| Crystal | Symmetry | Case | Functional | Substitution energy E_sub [eV] |
|---|---|---|---|---|
| SnSiGe2 | P3m1, no. 156 | In(Si) (site 3 of 3), 1 in every 9 substituted | MACE-MPA-0 (machine-learned potential) | 0.3 |